{"compound": "adsorbate-free (111) surface of CoSi₂ with Si/Co/Si as its top three atomic layers", "system": "surface Co atom (bonded to 7 Si, and to S of the adsorbate; 0.3 Å below the adsorbate-free surface's top heavy atom) beside intact adsorbed MeSH, surface coverage 0.91 nm⁻²", "method": "r2SCAN on r2SCAN+rVV10 geometries", "Bader charge of Co (ground state) [e]": -0.64, "Bader charge of Co (with the core hole, counting its charge) [e]": -0.44}
{"compound": "reaction of Si(NHSiH₃)₂(OH)-NHSiH₃ (SiN cluster model) with liquid water to break the Si-N bond", "system": "direct mechanism in pure water, no adduct, 3 extra explicit H2O", "method": "ωB97M-V/SMD//B3LYP-D4", "remark": "this method missed its lab check; ωB97M-V's Si-N barriers are far below those from measured etch rates", "Gibbs energy barrier at 25 °C (largest rise from the reactants or any minimum reached first) [kJ/mol]": 100.0, "log10 of the Eyring rate per bond in s⁻¹ (25 °C, in pure water)": -4.7}
{"compound": "transfer of an acetylacetonate ligand from Rh(acac)(CO)₂* to the Rh(111) surface, leaving Rh(CO)₂*", "system": "acac: acetylacetonate", "method": "rev-vdW-DF2", "remark": "this method missed its lab check; the barrier may be too low, as DFT didn't follow the whole path; DFT didn't follow the whole path", "activation barrier from the adsorbed reactant [eV]": 0.96, "energy of the transition state relative to the gas-phase reactant [eV]": -2.31}
{"compound": "a free-standing (-101) film of 8 cation layers cut from monoclinic (P21/c) ZrO2", "system": "with 3 HCl taken up on each face per 35 Å² cell", "method": "r2SCAN+rVV10", "remark": "not checked against measurements; sensitive to the arrangement of H; the k-mesh can miss a band edge", "electron affinity (from the bulk band edge, mean of both faces) [eV]": 4.34}
{"compound": "Ru(0001) (clean surface)", "system": "reaction MoO2Cl2 → MoO2Cl* + Cl* at a full inhibitor layer of aniline (bound by aniline → C6H6N* + ½ H2; 1.9 per nm²), supercell area 1.57 nm², p_gas = 10 Pa", "method": "transition-state theory on rev-vdW-DF2//r2SCAN+rVV10", "remark": "not checked against measurements; an upper limit; with estimated vibrations", "log10 of the reaction probability per collision (400 °C)": 0.0}
{"compound": "low-density a-InGaZnO₄ (ρ = 5.53 g/cm³)", "system": "Ga atom (bonded to 4 O; 3.22 Å from the defect) at an O vacancy holding one H (charge -1; as H on metal; the missing O was bonded to 2 In and 1 Zn; nearest metals Zn at 1.7 Å, In at 1.7 Å, In at 2.3 Å, Zn at 3.2 Å and In at 3.3 Å)", "method": "LAK on r2SCAN geometries", "remark": "such values missed their lab check; a learned potential made the glass; metals trap two of the electrons, and in HSE06 such forms are almost never as stable as charge +1; the sign means little, as η is near 1", "quadrupole coupling C_Q of ⁷¹Ga [MHz]": 16.0}
{"compound": "o-HfO₂", "space_group": "Pca2₁, no. 29", "system": "substitutional nitrogen impurity at the oxygen site (N_{O}), charge +2, spin 1/2, on the O site with 3 Hf at a mean 2.10 Å, about C1 symmetry, nucleus: Hf with 7 O at 2.03 to 2.42 Å, 3.22 Å from the atom with the most spin", "method": "r2SCAN on HSE06 geometries", "remark": "the electron may be partly the host's own; the isotropic part lacks core polarization", "isotropic ¹⁷⁷Hf hyperfine coupling a [MHz]": 19.1, "axial ¹⁷⁷Hf hyperfine coupling b (A∥ = a + 2b) [MHz]": 2.09}
{"compound": "reaction Cr(PF₃)₃⁺(g) → Cr(PF₃)₂⁺(g) + PF₃(g)", "method": "ωB97M-V//ωB97X-D3(BJ)", "remark": "not checked against measurements", "dissociation energy at 0 K [eV]": 0.59}
{"compound": "bare NiSi(010), in the setting Pnma, whose b is the shortest axis", "system": "Mo atom (bonded to 2 O and 2 Cl, and to 2 Si and 2 Ni of the surface) of intact adsorbed MoO2Cl2, coverage 0.89 per nm²", "method": "PBEsol ΔSCF on r2SCAN+rVV10 geometries", "remark": "its lab check passed, but had no case like this; the thin slab distorts; the surface is metastable, as it has a lower form; its calibration, in a metal, may not carry over; less sure for a transition metal in a compound", "core-level Mo 3d5/2 binding energy (from the Fermi level, calibrated to one measured line) [eV]": 228.71}
{"compound": "a-SiC:H with 42 at.% H (modeled as Si₄₀C₄₄H₆₀)", "system": "reaction Si-H + HCl → Si-Cl + H2 of one molecule with one Si-H bond, attack at a single representative 1.48 Å bond, on a four-coordinate Si with H at 1.48 Å and C at 1.85, 1.87 and 1.89 Å, departing H bound to 1 Si", "method": "r2SCAN on r2SCAN+rVV10 geometries", "remark": "barely checked against measurements; the glass is a bond-switching model; probably about 0.2 eV too low, to judge by coupled cluster on molecules", "transition-state energy (relative to the free gas and the empty glass) [eV]": 2.00, "activation barrier (from the molecule's lowest state beside the bond) [eV]": 1.66}
{"compound": "HfO₂:Mg (Pca2₁, 3.12% cation-site substitution, 1.56% of O sites vacant for charge balance)", "system": "single-domain (001) epitaxial film at -3% in-plane biaxial strain, single Hf₃₁MgO₆₃ SQS, 1 ∥ long axis, 3 ∥ polarization defined relative to the fluorite phase", "method": "r²SCAN", "remark": "not checked against measurements", "elastic constant C44 [GPa]": 95, "elastic constant C55 [GPa]": 103, "elastic constant C66 [GPa]": 151}
{"compound": "α-GaN", "system": "hydrogen interstitial neighboring a substitutional phosphorus impurity at the nitrogen site (Hᵢ–P_{N}), charge 0, spin 1/2, about Cs symmetry, nucleus: Ga with 4 N at 1.95 to 1.97 Å and 1 H at 2.22 Å, 2.22 Å from the atom with the most spin, mean of 2 alike", "method": "HSE", "remark": "this charge is never the stable one; the isotropic part lacks core polarization", "isotropic ⁶⁹Ga hyperfine coupling a [MHz]": -43.2, "axial ⁶⁹Ga hyperfine coupling b (A∥ = a + 2b) [MHz]": 5.28}
{"compound": "gaseous MoHF4⁺", "system": "singlet, rearranged, cation of: tetrafluorohydridomolybdenum", "method": "ωB97X-D3(BJ)", "remark": "lacks the spin-orbit correction", "zero-point energy [eV]": 0.491, "lowest harmonic wavenumber [cm-1]": 26, "highest harmonic wavenumber [cm-1]": 3798}
{"compound": "ZrAl", "space_group": "Cmcm, no. 63", "system": "ideal stoichiometry", "method": "r2SCAN + transition-state theory with r2SCAN vibrations", "remark": "this method missed its lab check on diffusion in compounds; a lower path may exist", "Arrhenius activation energy at 300 °C of the net-transport (not tracer) diffusivity of Al (along b) [eV]": 4.37, "log10 of the net-transport (not tracer) diffusivity of Al in cm²/s at 100 °C (along b)": -58.3, "log10 of the net-transport (not tracer) diffusivity of Al in cm²/s at 300 °C (along b)": -37.7, "log10 of the net-transport (not tracer) diffusivity of Al in cm²/s at 400 °C (along b)": -32.0, "prefactor of the net-transport (not tracer) diffusivity of Al (along b) [cm²/s]": 5, "activation volume of the net-transport (not tracer) diffusivity of Al (along b) [atomic volumes]": 0.23}
{"compound": "anatase (TiO₂)", "system": "molybdenum interstitial (Moᵢ)", "method": "r²SCAN", "distance from the Mo atom to its nearest neighbour, O (charge +6) [Å]": 1.77, "distance from the Mo atom to its nearest neighbour, O (charge +5) [Å]": 1.76, "distance from the Mo atom to its nearest neighbour, O (charge +3) [Å]": 1.90}
{"compound": "amorphous In-Ga-Zn oxide (In:Ga:Zn = 1:3:6)", "system": "O atom (neighbours Zn at 1.90 Å (which has 4 O), Zn at 2.00 Å (3 O), Zn at 2.02 Å (5 O), In at 2.09 Å (6 O); 3.14 Å from the defect) at an O vacancy (charge +1; the missing O was bonded to 4 Zn; nearest metals Zn at 1.8 Å, Zn at 2.1 Å, Zn at 2.7 Å, Zn at 2.8 Å and Ga at 3.5 Å)", "method": "LAK on r2SCAN geometries", "remark": "not checked against measurements; a learned potential made the glass; this form is never the stable one in HSE06", "isotropic ¹⁷O hyperfine coupling [MHz]": -46.2, "principal ¹⁷O hyperfine value (smallest in size) [MHz]": -37.8, "principal ¹⁷O hyperfine value (middle in size) [MHz]": -38.0, "principal ¹⁷O hyperfine value (largest in size) [MHz]": -62.6}
{"compound": "the reaction Hf(HI)N* → HfN* + HI* on Hf/N-terminated HfN(100)", "method": "harmonic transition-state theory on rev-vdW-DF2", "remark": "this method missed its lab check on barriers; the program warned about an electronic state; freeing the products takes more than this barrier; the saddle is mainly another motion than the bond's breaking; a reactant or product has no intact minimum", "log10 of the forward rate constant in s⁻¹ (200 °C)": 9.3, "log10 of the forward rate constant in s⁻¹ (300 °C)": 9.9, "log10 of the forward rate constant in s⁻¹ (400 °C)": 10.2}
{"compound": "bare Co(0001) slab", "system": "C atom (in C5H5Mg; bonded to H, 2 C and Mg; one of 5 alike) of reacted MgCp2 (split into C5H5Mg (on Co) and C5H5 (on Co)), surface coverage 1.19 nm⁻²", "method": "RPBE ΔSCF on r2SCAN+rVV10 geometries", "remark": "its lab check passed, but had no case like this; other products may be lower; the hole is probably overscreened in this small cell; a charge-transfer final state, so the main line may lie higher", "core-level C 1s binding energy (from the Fermi level, calibrated to one measured line) [eV]": 284.54}
{"compound": "gaseous SiH(NMe2)2", "system": "name: bis(dimethylamido)hydridosilicon", "method": "ωB97M-V//ωB97X-D3(BJ)", "Si 3p share of the orbital emptied by vertical ionization [%]": 46, "N 2p share of the orbital emptied by vertical ionization [%]": 22, "Si 3s share of the orbital emptied by vertical ionization [%]": 14, "H 1s share of the orbital emptied by vertical ionization [%]": 11, "root-mean-square radius of the orbital emptied by vertical ionization [Å]": 1.9}
{"compound": "Ga₂O₃ in the amorphous phase", "system": "O atom (bonded to 3 Ga; 3.67 Å from the defect) at an O vacancy holding one H (charge -1; as H on metal; the missing O was bonded to 3 Ga; nearest metals Ga at 1.8 Å, Ga at 1.9 Å, Ga at 2.4 Å, Ga at 3.3 Å and Ga at 3.6 Å)", "method": "HSE06 on r2SCAN geometries", "remark": "such values missed their lab check; a learned potential made the glass; metals trap two of the electrons, and in HSE06 such forms are almost never as stable as charge +1", "quadrupole coupling C_Q of ¹⁷O [MHz]": 4.24}
{"compound": "diamond cubic Si", "system": "nitrogen interstitial neighboring a substitutional germanium atom (Nᵢ–Ge_{Si}), charge +1, Cs symmetry, local vibrational mode: the highest of 2, mainly a stretch of Si-N", "method": "HSE06 at r2SCAN's lattice", "harmonic wavenumber (64-site cell, one k-point) [cm-1]": 898}
{"compound": "benzene adsorbed on W(110), with half a layer of O in threefold hollows (2×1)", "system": "non-dissociative adsorption, θ = 0.88 nm⁻²", "method": "r2SCAN+rVV10", "remark": "not checked against measurements", "adsorption energy (negative if bound) [eV]": -0.71}
{"compound": "B-doped wurtzite AlN with B on 8.33% of cation sites, filling adjacent (0001) planes one after another", "system": "stress-free conditions, Al₄₄B₄N₄₈ computational cell, concerted polarization reversal of the whole cell via the layered hexagonal geometry", "method": "GGA-PBEsol", "remark": "the same calculation in r2SCAN+rVV10 missed its lab check; real films switch at far lower fields", "intrinsic coercive field from the path's steepest slope (forward) [MV/cm]": 31.1, "intrinsic coercive field from the path's steepest slope (backward) [MV/cm]": 31.1}
{"compound": "gaseous C14H42Si7 (SMILES C[Si](C)(C)[Si]1([Si](C)(C)C)[Si](C)(C)[Si](C)(C)[Si](C)(C)[Si]1(C)C)", "system": "from the crystal with space group C2, 2 formula units per primitive cell", "method": "rev-vdW-DF2", "dipole moment [D]": 0.24, "mean Si-C bond length [Å]": 1.897, "mean Si-Si bond length [Å]": 2.364}
{"compound": "t-HfO₂ (101) slab in vacuum (P42/nmc, 6 cation layers)", "system": "indexed on a 3.6 × 3.6 × 5.2 Å cell, 1×2 cell, bare, doped with 2 La for Hf and 1 O vacancy per 89 Å² cell, dopants in the outermost cation layer", "method": "one-shot HSE06 on r2SCAN+rVV10 orbitals and geometries", "remark": "not checked against measurements; the doped film is only metastable", "solution energy (taking up hexagonal La2O3 and giving off monoclinic HfO2) [eV per La]": -1.806}
{"compound": "Si(001)-(2×1):H with one Sb atom immediately below the reaction site, which is itself not part of the H coverage", "system": "reaction Cl* + H* → HCl(g) (recombinative desorption) at the two atoms of one dimer (Si-Cl and Si-H), surface supercell of 2.36 nm²", "method": "HSE06-D3(BJ)//r2SCAN+rVV10", "remark": "r2SCAN+rVV10 missed its lab check on barriers", "activation barrier [eV]": 2.00, "reverse barrier (from the adsorbed products) [eV]": 0.23, "overall barrier (largest rise from any state to a later one, desorption included) [eV]": 2.00}
{"compound": "α-cristobalite SiO2(101) with 4.9 single silanols per nm²", "system": "etch step (*O)2SiF2 + NH3(g) → (*O)SiF2(NH2) + *OH (NH3 breaking the Si-O back bond; once the site has reacted with 1 HF), 1.63 nm² cell", "method": "r2SCAN+rVV10", "change in the cell's outward dipole (with the products adsorbed, from the surface before the step) [e Å]": 0.27}
{"compound": "gaseous nBuNH2", "system": "name: butylamine", "method": "ωB97M-V//ωB97X-D3(BJ)", "N 2p share of the orbital emptied by vertical ionization [%]": 70, "C 2p share of the orbital emptied by vertical ionization [%]": 19, "N 2s share of the orbital emptied by vertical ionization [%]": 5, "H 1s share of the orbital emptied by vertical ionization [%]": 4, "root-mean-square radius of the orbital emptied by vertical ionization [Å]": 1.6}
{"compound": "ferroelectric o-phase (Pca21) Hf₀.₅Zr₀.₅O₂ (001) layer between two grounded Ti-terminated TiN (111) contacts", "system": "8 cation planes thick, ordered alloy, rock-salt TiN strained to fit the film, abrupt single-domain model, polarization counted from cubic fluorite, with 1/2 O added for each outermost cation at its top interface, polarized away from the top interface, at the interface that the polarization points toward", "method": "r2SCAN+rVV10", "remark": "not checked against measurements; the film became distorted at an interface; the film reconstructed here", "areal density of contacts from the film's Zr to the electrode's Ti [per nm²]": 13.9, "shortest length of contacts from the film's Zr to the electrode's Ti [Å]": 2.87, "mean length of contacts from the film's Zr to the electrode's Ti [Å]": 3.37}
{"compound": "amorphous InGaZnO_x (In/Ga/Zn molar ratio 4/1/1)", "system": "O atom (bonded to 1 In, 1 Ga and 1 Zn; 2.40 Å from the defect) at interstitial H (charge -1; as H on metal; nearest metals Zn at 1.7 Å, Ga at 1.7 Å, Zn at 2.3 Å, Zn at 2.7 Å and Ga at 3.1 Å)", "method": "LAK on r2SCAN geometries", "remark": "such values missed their lab check; a learned potential made the glass; usually not the lowest form at this charge", "quadrupole coupling C_Q of ¹⁷O [MHz]": 4.08}
{"compound": "the gas-phase dissociation Sb(iPr)Cl2 → SbCl2 + iPr", "method": "r2SCAN-D4//ωB97X-D3(BJ)", "remark": "not checked against measurements", "bond dissociation energy at 0 K [eV]": 2.03}
{"compound": "zinc-blende ZnSe", "space_group": "F4̄3m, no. 216", "system": "hydrogen interstitial neighboring the hydrogen interstitial (Hᵢ–Hᵢ), most favourable atomic arrangement for each defect charge", "method": "DD-r2SCAN", "remark": "the pair may not be bound; not checked against measurements", "lowest principal value of the elastic dipole (positive if it expands the crystal) (charge +2, Fermi level at the valence band top) [eV]": 11.5, "middle principal value of the elastic dipole (positive if it expands the crystal) (charge +2, Fermi level at the valence band top) [eV]": 13.1, "highest principal value of the elastic dipole (positive if it expands the crystal) (charge +2, Fermi level at the valence band top) [eV]": 15.9}